Relaxed structures from a DFT study of interstitial Si near the interface of SiO2 on Si3N4

They can include metastable forms and reference structures, such as a clean host or a free molecule. Learned potentials proposed many of the starting structures, and made any amorphous part.

A periodic cell (H11N81O75Si98, charge -1, net moment 1 μB), relaxed in r2SCAN:
265
Lattice="11.3 0 0 0 11.3 0 0.0291 0.0511 25.4063" pbc="T T T"
O 6.297 10.126 0.107
Si 6.855 8.601 0.228
N 1.792 6.453 0.326
Si 3.205 9.725 0.277
O 10.484 10.577 0.348
O 9.011 5.877 0.372
N 10.717 7.856 0.439
Si 9.649 2.246 0.699
O 4.976 5.913 0.795
N 4.177 8.358 0.792
O 11.104 2.942 0.934
N 1.669 9.264 0.855
Si 1.164 1.998 1.078
Si 6.12 4.802 1.09
N 3.781 11.142 1.052
N 8.318 3.099 1.282
Si 3.485 3.82 1.324
Si 5.515 10.912 1.252
Si 10.016 6.606 1.413
N 6.281 1.037 1.595
O 2.568 2.528 1.682
N 5.095 3.509 1.72
N 9.274 0.873 1.848
N 6.62 7.953 1.815
Si 10.623 11.123 1.909
N 11.218 5.505 1.996
Si 1.539 6.13 1.955
Si 7.784 1.597 2.071
N 0.68 0.877 2.236
N 2.726 4.96 2.324
N 7.114 5.285 2.429
Si 5.027 8.415 2.359
Si 1.317 9.195 2.563
Si 5.532 2.153 2.713
Si 8.049 3.896 2.794
N 5.212 10.057 2.768
Si 7.404 6.931 2.948
N 9.16 7.114 2.888
H 10.284 9.037 2.942
N 10.993 9.76 2.864
Si 3.765 11.025 2.86
N 1.5 7.546 3.053
N 7.085 2.548 3.401
Si 10.996 4.626 3.455
H 3.642 6.887 3.489
N 2.395 10.193 3.489
N 4.322 1.266 3.611
N 0.895 3.438 3.742
N 9.504 3.861 3.723
N 4.418 7.5 3.687
Si 0.724 1.709 3.845
Si 2.401 4.254 3.848
H 9.738 1.884 4.115
N 10.483 1.3 4.461
Si 9.682 6.74 4.53
N 11.187 6.017 4.627
N 6.853 7.4 4.568
N 2.444 5.686 4.716
Si 1.373 6.939 4.713
N 1.991 1.16 4.89
N 3.466 3.543 4.978
Si 3.556 1.878 5.093
N 8.466 5.574 5.11
Si 1.926 10.733 5.088
H 7.445 2.455 5.215
Si 5.273 7.234 5.157
Si 9.053 4.034 5.447
N 0.365 10.437 5.667
Si 10.321 0.339 5.806
N 9.297 7.808 5.833
Si 3.343 5.014 5.95
Si 7.818 6.871 5.915
N 8.112 2.712 5.951
N 4.903 5.691 6.009
N 1.892 7.734 6.184
N 3.133 10.171 6.194
H 10.894 5.002 6.346
H 5.629 10.72 6.277
N 8.965 10.704 6.287
N 5.114 8.309 6.543
N 4.244 1.554 6.644
N 10.217 4.3 6.621
Si 3.399 8.56 6.776
Si 9.346 9.107 6.896
Si 4.38 11.145 6.903
N 10.787 0.874 7.334
N 2.311 5.21 7.349
Si 5.836 5.296 7.426
N 7.043 6.584 7.389
Si 0.413 10.671 7.379
Si 7.527 2.501 7.552
N 6.123 3.575 7.614
Si 1.861 6.834 7.723
N 7.76 9.184 7.768
Si 8.063 10.925 7.787
N 6.863 0.879 7.891
Si 6.382 8.17 7.853
N 10.81 9.314 7.935
Si 4.731 2.582 8.047
N 1.69 0.231 8.135
N 0.643 3.171 8.217
Si 10.306 3.795 8.215
N 3.205 7.73 8.297
Si 0.584 1.511 8.455
N 8.978 2.728 8.506
Si 1.998 4.084 8.598
N 4.317 10.83 8.614
N 3.328 3.134 8.836
N 4.942 5.58 8.836
N 0.615 7.001 8.916
Si 5.722 0.392 9.201
N 8.941 11.218 9.235
Si 0.29 8.657 9.299
Si 4.333 7.058 9.421
Si 2.692 10.989 9.405
N 10.244 4.893 9.529
N 5.67 8.171 9.455
N 5.184 1.902 9.643
H 5.278 5.004 9.601
Si 9.473 1.522 9.654
N 1.74 9.587 9.864
N 11.155 1.374 10.023
N 1.712 4.863 10.115
H 9.393 4.854 10.071
Si 0.255 5.782 10.153
N 6.514 10.691 10.297
Si 3.651 2.309 10.367
N 2.626 0.955 10.591
Si 8.09 11.249 10.714
Si 5.925 9.172 10.83
N 10.902 8.777 10.867
N 8.455 1.648 11.015
N 3.839 6.556 10.994
H 8.786 7.143 10.984
Si 2.917 5.072 11.298
Si 0.758 1.172 11.507
Si 1.147 9.367 11.457
N 3.714 3.55 11.635
Si 9.962 7.624 11.723
N 11.152 6.332 11.763
O 7.088 8.807 11.941
N 4.527 9.184 11.87
Si 3.742 7.699 12.275
N 0.865 10.817 12.277
N 8.708 10.845 12.288
N 2.027 8.149 12.408
Si 9.04 1.273 12.575
N 10.677 1.717 12.729
O 2.191 5.526 12.694
O 5.694 4.813 12.834
Si 1.12 6.728 12.855
Si 7.456 10.006 13.026
N 6.081 11.125 13.054
Si 4.551 3.668 13.173
N 9.611 8.199 13.308
Si 4.647 10.227 13.282
O 3.229 10.944 13.423
H 10.154 9.038 13.497
O 7.951 1.753 13.711
O 5.339 2.346 13.656
N 4.613 7.083 13.723
Si 1.656 10.83 13.754
Si 5.994 6.023 13.864
O 7.438 6.802 13.877
Si 6.44 1.218 14
Si 0.194 2.113 14.131
O 1.009 3.51 14.222
O 3.555 4.159 14.402
O 0.729 6.996 14.415
O 1.359 0.952 14.514
Si 8.421 7.955 14.52
N 7.612 9.474 14.667
O 1.225 9.638 14.781
N 4.898 9.553 14.872
Si 4.439 7.959 15.205
O 10.435 2.035 15.328
Si 2.18 3.926 15.282
O 6.128 5.204 15.272
Si 1.37 8.13 15.398
O 6.433 0.547 15.504
Si 6.314 10.204 15.623
O 2.918 7.819 15.689
Si 3.12 1.203 15.851
O 9.059 7.653 15.982
O 2.505 2.709 16.266
O 1.472 4.98 16.356
O 5.408 7.36 16.381
Si 6.143 5.942 16.701
Si 10.488 1.868 16.918
O 0.676 8.06 16.857
O 10.22 5.559 16.978
O 6.196 9.891 17.223
O 8.933 1.669 17.268
Si 9.115 6.684 17.283
O 0.101 0.627 17.39
Si 0.243 4.744 17.434
O 7.601 6.109 17.381
Si 1.724 0.4 17.541
O 11.112 3.201 17.565
O 5.309 5.008 17.687
O 1.987 10.13 17.913
Si 1.071 8.864 18.219
O 4.599 2.699 18.418
O 7.202 3.195 18.525
O 6.924 0.613 18.641
Si 7.996 1.782 18.551
Si 5.876 10.715 18.583
O 4.423 0.096 18.711
Si 5.72 3.828 18.698
O 9.467 7.348 18.741
O 2.22 1.338 18.819
O 10.973 9.439 18.789
O 0.575 5.174 18.965
Si 3.783 1.514 19.163
O 1.853 7.91 19.265
Si 9.838 8.669 19.617
O 8.979 1.54 19.806
O 8.487 9.514 19.805
O 5.989 9.801 19.928
O 5.729 4.54 20.148
O 3.801 6.403 20.287
Si 0.711 4.827 20.541
Si 2.437 7.228 20.604
O 3.923 1.956 20.714
O 1.826 3.653 20.687
Si 7.298 9.785 20.877
Si 4.838 5.468 21.118
O 10.471 8.595 21.128
O 1.317 6.198 21.195
Si 8.903 0.921 21.291
O 10.609 4.369 21.281
Si 3.113 3.102 21.51
O 7.595 11.26 21.532
O 10.176 11.264 21.575
O 2.84 8.35 21.717
O 3.998 4.381 21.986
O 5.797 6.389 22.019
O 7.198 8.634 22.01
Si 10.78 9.869 22.124
O 8.907 2.286 22.17
O 1.071 10.172 22.291
Si 10.007 3.439 22.505
O 2.62 2.35 22.826
Si 6.788 7.321 22.884
Si 2.151 9.15 22.933
O 11.258 2.585 23.045
O 8.101 6.451 23.289
O 10.11 9.452 23.526
Si 1.388 2.856 23.704
O 9.327 4.279 23.718
O 1.43 4.538 23.764
O 1.236 8.112 23.782
O 3.659 6.503 23.986
O 3.184 9.797 24.023
N 6.093 7.744 24.389
Si 8.335 5.33 24.451
Si 2.519 5.459 24.567
H 9.551 1.785 24.746
O 1.506 1.805 24.933
O 6.91 4.758 25.025
Si 4.676 7.141 25.125
Si 9.949 9.256 25.112
O 3.357 4.208 25.177
Si 1.067 7.974 25.377
O 8.432 8.851 25.36

A periodic cell (H11N81O75Si98, charge +2), relaxed in r2SCAN:
265
Lattice="11.3 0 0 0 11.3 0 0.0291 0.0511 25.4063" pbc="T T T"
O 6.274 10.129 0.121
Si 6.835 8.608 0.244
N 1.765 6.444 0.322
Si 3.188 9.724 0.303
O 10.468 10.572 0.337
O 9.007 5.857 0.36
N 10.692 7.849 0.433
Si 9.62 2.239 0.692
O 4.955 5.902 0.785
N 4.154 8.351 0.804
O 11.081 2.93 0.911
N 1.646 9.258 0.862
Si 1.142 1.992 1.066
Si 6.101 4.793 1.085
N 3.756 11.141 1.073
N 8.29 3.093 1.278
Si 3.464 3.81 1.323
Si 5.492 10.909 1.27
Si 9.995 6.594 1.413
N 6.254 1.033 1.607
O 2.545 2.519 1.673
N 5.074 3.502 1.718
N 9.251 0.866 1.837
N 6.6 7.951 1.824
Si 10.6 11.117 1.902
N 11.197 5.494 1.996
Si 1.516 6.118 1.956
Si 7.76 1.59 2.072
N 0.66 0.87 2.228
N 2.708 4.952 2.327
N 7.094 5.28 2.424
Si 5.005 8.409 2.37
Si 1.289 9.185 2.57
Si 5.508 2.15 2.721
Si 8.025 3.89 2.79
N 5.187 10.049 2.785
N 9.137 7.101 2.893
H 10.256 9.036 2.947
N 10.966 9.756 2.864
Si 3.742 11.017 2.877
Si 7.382 6.921 2.95
N 1.472 7.535 3.056
N 7.065 2.544 3.406
Si 10.973 4.612 3.453
H 3.622 6.868 3.484
N 2.37 10.178 3.505
N 4.296 1.261 3.627
N 0.872 3.425 3.742
N 9.48 3.847 3.724
N 4.39 7.487 3.693
Si 0.7 1.697 3.836
Si 2.378 4.241 3.849
H 9.709 1.852 4.087
N 10.457 1.284 4.453
Si 9.656 6.724 4.534
N 11.159 6.001 4.635
N 6.827 7.384 4.58
N 2.415 5.673 4.724
Si 1.341 6.924 4.71
N 1.955 1.145 4.906
N 3.433 3.528 4.994
Si 3.522 1.863 5.099
N 8.44 5.556 5.12
Si 1.893 10.719 5.091
H 7.409 2.448 5.204
Si 5.245 7.216 5.155
Si 9.024 4.014 5.44
N 0.331 10.414 5.679
Si 10.285 0.317 5.787
Si 7.79 6.849 5.923
N 9.271 7.787 5.852
N 8.066 2.701 5.954
Si 3.31 4.999 5.952
N 4.868 5.677 6.023
N 1.856 7.718 6.193
N 3.086 10.161 6.23
H 10.872 4.973 6.327
N 8.929 10.689 6.289
H 5.579 10.677 6.419
N 10.194 4.276 6.618
N 5.075 8.286 6.554
N 4.195 1.538 6.674
Si 3.362 8.54 6.774
Si 9.308 9.09 6.902
Si 4.306 11.137 6.96
N 10.75 0.864 7.322
N 2.277 5.2 7.366
Si 5.797 5.287 7.432
N 7.012 6.567 7.405
Si 0.376 10.655 7.38
Si 7.479 2.499 7.546
N 6.075 3.562 7.647
Si 1.825 6.826 7.727
Si 6.345 8.153 7.847
N 7.718 9.175 7.776
Si 8.004 10.91 7.763
N 6.815 0.88 7.927
N 10.777 9.311 7.972
Si 4.689 2.565 8.058
N 1.65 0.222 8.161
Si 10.259 3.805 8.216
N 0.591 3.17 8.267
N 3.161 7.73 8.315
Si 0.548 1.509 8.409
N 8.935 2.731 8.506
Si 1.958 4.079 8.603
N 4.243 10.861 8.701
N 3.269 3.101 8.847
N 4.901 5.569 8.851
N 0.599 6.996 8.957
Si 5.686 0.396 9.236
N 8.9 11.205 9.211
Si 0.261 8.649 9.323
Si 4.298 7.055 9.416
Si 2.629 10.989 9.438
N 5.63 8.173 9.465
Si 9.432 1.504 9.6
N 10.218 4.879 9.554
H 5.291 5.029 9.617
N 5.116 1.889 9.699
N 1.72 9.589 9.916
N 11.118 1.304 9.994
H 9.324 4.956 10.016
N 1.689 4.838 10.144
Si 0.233 5.764 10.169
N 6.493 10.691 10.326
Si 3.587 2.329 10.374
N 2.45 1.025 10.693
Si 8.084 11.226 10.695
Si 5.9 9.167 10.83
N 10.916 8.755 10.92
N 8.486 1.626 11.018
N 3.83 6.549 11.012
H 8.787 7.129 11.04
Si 2.906 5.078 11.299
Si 0.702 0.91 11.381
Si 1.179 9.281 11.504
N 3.718 3.555 11.641
N 11.153 6.296 11.803
Si 9.977 7.598 11.761
O 7.066 8.777 11.945
N 4.496 9.204 11.905
Si 3.762 7.682 12.294
N 0.964 10.739 12.348
N 8.751 10.801 12.26
Si 9.136 1.216 12.521
N 2.045 8.084 12.463
N 10.855 1.646 12.652
O 2.201 5.456 12.737
O 5.798 4.809 12.795
Si 1.13 6.66 12.885
Si 7.487 9.97 13.003
N 6.12 11.097 13.049
Si 4.658 3.668 13.077
N 9.661 8.201 13.346
Si 4.652 10.248 13.3
H 10.188 9.056 13.498
O 5.412 2.326 13.608
O 3.305 11.102 13.582
O 8.071 1.682 13.708
N 4.676 7.058 13.721
Si 6.069 6.022 13.837
Si 6.533 1.19 13.939
O 7.503 6.802 13.901
Si 1.731 10.802 13.86
Si 0.241 1.982 14.149
O 1.229 3.267 14.208
O 3.711 4.131 14.405
O 0.776 6.897 14.466
Si 8.468 7.97 14.542
O 1.192 0.775 14.707
N 7.638 9.479 14.665
O 1.378 9.535 14.815
N 4.9 9.536 14.885
O 10.37 2.174 15.234
Si 2.329 3.789 15.25
Si 4.504 7.921 15.208
O 6.194 5.186 15.252
Si 1.466 8.027 15.405
O 6.389 0.553 15.468
Si 6.33 10.19 15.6
O 3.004 7.691 15.744
O 9.086 7.687 16.016
O 3.033 2.63 16.225
Si 4.671 2.75 16.261
O 1.564 4.757 16.343
O 5.519 7.354 16.374
Si 6.251 5.939 16.673
Si 10.327 2.001 16.812
O 10.308 5.57 16.894
O 0.747 8 16.864
O 8.798 1.777 17.176
O 6.216 9.916 17.21
O 11.22 0.681 17.286
Si 9.196 6.682 17.275
Si 0.288 4.727 17.403
O 7.694 6.052 17.387
O 11.095 3.188 17.549
O 5.383 4.96 17.633
Si 1.344 0.375 17.833
O 1.91 10.218 17.764
Si 1.081 8.836 18.195
O 4.621 2.739 18.347
O 4.372 0.111 18.613
O 6.823 0.702 18.598
O 2.214 1.452 18.578
Si 7.983 1.782 18.56
Si 5.866 10.725 18.562
O 7.241 3.223 18.659
O 9.582 7.343 18.72
Si 5.795 3.898 18.775
O 11.007 9.479 18.758
O 0.616 5.185 18.909
Si 3.786 1.52 19.103
O 1.958 8.041 19.26
Si 9.86 8.682 19.613
O 9.048 1.41 19.693
O 8.472 9.474 19.758
O 5.978 9.853 19.914
O 5.695 4.591 20.183
O 3.785 6.42 20.294
Si 0.702 4.875 20.513
O 3.844 1.987 20.616
O 1.824 3.697 20.621
Si 2.452 7.285 20.623
Si 7.304 9.781 20.864
O 1.285 6.269 21.124
O 10.508 8.623 21.099
Si 8.944 0.909 21.245
O 10.606 4.405 21.228
Si 4.801 5.514 21.18
Si 3.063 3.132 21.499
O 7.625 11.267 21.47
O 10.215 11.264 21.54
O 2.857 8.38 21.737
O 8.917 2.324 22.02
O 3.98 4.372 21.983
O 5.778 6.421 22.038
O 7.183 8.641 21.988
Si 10.8 9.875 22.144
O 1.089 10.185 22.284
Si 9.993 3.471 22.463
O 2.56 2.323 22.761
Si 6.781 7.346 22.914
O 11.237 2.609 23
Si 2.156 9.167 22.97
O 8.09 6.47 23.288
O 10.096 9.455 23.514
Si 1.361 2.861 23.692
O 9.28 4.285 23.659
O 1.44 4.542 23.709
O 1.224 8.126 23.783
O 3.641 6.5 23.98
O 3.183 9.815 24.044
Si 8.313 5.332 24.445
N 6.068 7.76 24.396
Si 2.502 5.458 24.57
H 9.515 1.792 24.731
O 1.49 1.813 24.911
O 6.889 4.76 25.011
Si 4.654 7.142 25.132
Si 9.926 9.251 25.113
O 3.321 4.196 25.173
O 8.406 8.847 25.332
Si 1.044 7.971 25.384

A periodic cell (H11N81O75Si98, charge +1, net moment 1 μB), relaxed in r2SCAN:
265
Lattice="11.3 0 0 0 11.3 0 0.0291 0.0511 25.4063" pbc="T T T"
O 6.275 10.126 0.114
Si 6.838 8.604 0.233
N 1.77 6.444 0.327
Si 3.187 9.722 0.286
O 9.005 5.859 0.37
N 10.697 7.854 0.441
O 10.473 10.574 0.351
Si 9.631 2.24 0.698
O 4.959 5.907 0.795
N 4.157 8.353 0.796
O 11.087 2.934 0.937
N 1.651 9.258 0.863
Si 1.15 1.995 1.082
Si 6.104 4.797 1.085
N 3.758 11.139 1.066
N 8.297 3.091 1.283
Si 3.469 3.816 1.333
Si 5.495 10.908 1.261
Si 9.998 6.6 1.41
N 6.259 1.031 1.609
O 2.548 2.529 1.7
N 5.079 3.505 1.728
N 6.6 7.952 1.819
N 9.258 0.868 1.851
Si 10.606 11.118 1.909
N 11.2 5.502 2.003
Si 1.521 6.124 1.956
Si 7.766 1.59 2.074
N 0.666 0.872 2.243
N 2.713 4.961 2.336
N 7.097 5.281 2.428
Si 5.006 8.411 2.358
Si 1.295 9.189 2.567
Si 5.514 2.15 2.721
Si 8.028 3.891 2.789
N 5.19 10.05 2.78
Si 7.384 6.927 2.943
N 9.139 7.11 2.889
H 10.265 9.033 2.932
N 10.973 9.759 2.874
Si 3.746 11.018 2.87
N 1.478 7.541 3.059
N 7.07 2.544 3.409
Si 10.975 4.622 3.456
H 3.624 6.872 3.477
N 2.375 10.183 3.506
N 4.303 1.261 3.63
N 9.482 3.858 3.727
N 4.39 7.493 3.688
Si 0.704 1.708 3.84
N 0.873 3.437 3.755
Si 2.38 4.25 3.853
H 9.714 1.874 4.079
N 10.458 1.306 4.454
Si 9.658 6.74 4.526
N 11.161 6.015 4.639
N 6.827 7.396 4.572
N 2.414 5.679 4.731
Si 1.346 6.934 4.71
N 1.961 1.157 4.908
N 3.44 3.537 4.994
Si 3.529 1.872 5.098
N 8.443 5.573 5.115
Si 5.247 7.227 5.148
Si 1.897 10.731 5.088
H 7.414 2.462 5.2
Si 9.024 4.032 5.44
N 0.332 10.436 5.675
Si 10.282 0.336 5.781
N 9.268 7.808 5.839
Si 7.791 6.865 5.913
N 8.064 2.721 5.954
Si 3.318 5.007 5.953
N 4.874 5.689 6.02
N 1.866 7.732 6.192
N 3.088 10.176 6.234
H 10.866 5 6.324
N 8.923 10.714 6.284
H 5.578 10.692 6.429
N 5.082 8.301 6.546
N 10.188 4.304 6.62
N 4.196 1.554 6.679
Si 3.37 8.555 6.772
Si 9.302 9.113 6.886
Si 4.305 11.155 6.966
N 10.746 0.888 7.313
N 2.293 5.214 7.37
Si 5.802 5.304 7.431
N 7.019 6.582 7.397
Si 0.375 10.681 7.374
Si 7.476 2.519 7.544
N 6.073 3.577 7.648
Si 1.84 6.839 7.725
Si 6.353 8.168 7.839
N 7.723 9.194 7.771
Si 8.007 10.931 7.769
N 6.816 0.901 7.929
N 10.77 9.332 7.95
Si 4.686 2.58 8.068
N 1.649 0.255 8.152
Si 10.258 3.835 8.217
N 0.593 3.201 8.253
N 3.174 7.745 8.314
Si 0.544 1.541 8.393
N 8.932 2.761 8.503
Si 1.963 4.101 8.61
N 4.241 10.881 8.707
N 3.27 3.117 8.859
N 4.91 5.585 8.851
N 0.601 7.007 8.939
Si 5.689 0.413 9.244
N 8.906 11.235 9.213
Si 0.246 8.656 9.293
Si 4.311 7.072 9.419
Si 2.622 11.015 9.43
N 5.653 8.183 9.456
Si 9.427 1.537 9.599
N 10.22 4.904 9.559
H 5.294 5.042 9.617
N 5.115 1.905 9.708
N 1.705 9.608 9.88
N 11.113 1.348 9.976
H 9.334 4.957 10.04
N 1.691 4.859 10.148
Si 0.238 5.787 10.173
N 6.511 10.708 10.317
Si 3.591 2.357 10.395
N 2.441 1.047 10.691
Si 8.097 11.256 10.706
Si 5.947 9.172 10.821
N 10.892 8.762 10.884
N 8.495 1.66 11.021
N 3.829 6.567 11.006
H 8.777 7.12 11.033
Si 2.908 5.095 11.313
Si 0.694 0.96 11.357
Si 1.151 9.293 11.455
N 3.704 3.568 11.668
N 11.157 6.334 11.798
Si 9.957 7.612 11.753
O 7.127 8.82 11.932
N 4.555 9.189 11.881
Si 3.777 7.699 12.29
N 0.894 10.759 12.289
N 8.784 10.845 12.267
N 2.05 8.149 12.44
Si 9.135 1.26 12.535
N 10.878 1.694 12.645
O 2.19 5.521 12.725
O 5.764 4.828 12.804
Si 1.127 6.725 12.885
Si 7.529 10.003 13.021
N 6.159 11.136 13.044
Si 4.627 3.691 13.151
N 9.636 8.215 13.332
Si 4.729 10.23 13.271
O 3.317 11.007 13.414
H 10.189 9.048 13.511
O 8.069 1.738 13.705
O 5.389 2.35 13.663
N 4.659 7.086 13.721
Si 1.756 10.748 13.716
Si 6.045 6.028 13.861
O 7.478 6.823 13.904
Si 6.528 1.234 13.977
Si 0.257 2.087 14.127
O 1.078 3.461 14.251
O 3.631 4.204 14.373
O 1.496 0.931 14.497
O 0.768 7.002 14.451
Si 8.459 7.972 14.557
N 7.658 9.502 14.674
O 1.334 9.64 14.813
N 4.935 9.57 14.865
Si 4.508 7.961 15.208
O 10.476 1.849 15.265
Si 2.29 3.936 15.255
O 6.158 5.184 15.255
Si 1.443 8.111 15.433
O 6.423 0.582 15.486
Si 6.353 10.227 15.622
O 2.991 7.806 15.713
Si 2.798 1.06 15.822
O 9.111 7.677 16.009
O 2.724 2.638 16.123
O 5.514 7.371 16.349
O 1.603 4.931 16.364
Si 6.211 5.931 16.684
Si 10.466 1.852 16.882
O 10.321 5.57 16.922
O 0.731 8.066 16.872
O 8.915 1.754 17.223
O 6.214 9.915 17.21
O 7.686 6.049 17.33
Si 9.185 6.663 17.279
O 0.044 0.606 17.442
O 11.212 3.174 17.379
Si 0.317 4.732 17.405
Si 1.629 0.37 17.691
O 5.351 5.043 17.686
O 1.974 10.133 17.988
Si 1.07 8.831 18.27
O 4.608 2.748 18.407
Si 8.003 1.811 18.546
O 7.218 3.223 18.538
O 4.424 0.137 18.635
O 6.928 0.644 18.598
Si 5.884 10.742 18.571
Si 5.74 3.866 18.713
O 9.522 7.293 18.747
O 2.24 1.401 18.78
O 10.963 9.41 18.796
O 0.601 5.093 18.947
Si 3.821 1.551 19.15
O 1.87 7.883 19.28
Si 9.83 8.629 19.636
O 9.018 1.516 19.757
O 8.456 9.443 19.779
O 5.975 9.839 19.913
O 5.743 4.554 20.163
O 3.796 6.375 20.305
Si 0.723 4.79 20.546
Si 2.442 7.202 20.636
O 3.934 1.939 20.706
O 1.851 3.63 20.682
Si 7.288 9.773 20.866
Si 4.843 5.459 21.149
O 10.463 8.574 21.137
O 1.302 6.175 21.182
Si 8.924 0.908 21.259
O 10.614 4.337 21.259
Si 3.126 3.081 21.528
O 10.19 11.243 21.532
O 7.612 11.255 21.48
O 2.836 8.331 21.733
O 4.018 4.351 22.001
O 5.791 6.389 22.037
O 7.17 8.637 22.004
O 8.914 2.275 22.126
Si 10.779 9.857 22.128
O 1.071 10.157 22.275
Si 10.002 3.427 22.5
O 2.611 2.32 22.824
Si 6.78 7.326 22.899
Si 2.144 9.143 22.945
O 11.251 2.575 23.046
O 8.097 6.462 23.296
O 10.096 9.464 23.526
Si 1.383 2.844 23.707
O 9.303 4.273 23.693
O 1.432 4.527 23.745
O 1.217 8.111 23.786
O 3.643 6.496 23.988
O 3.17 9.797 24.032
Si 8.323 5.324 24.446
N 6.076 7.746 24.395
Si 2.504 5.452 24.57
H 9.532 1.782 24.743
O 1.502 1.801 24.94
O 6.896 4.756 25.021
Si 4.659 7.138 25.127
Si 9.931 9.256 25.114
O 3.333 4.2 25.187
Si 1.048 7.969 25.382
O 8.414 8.852 25.357
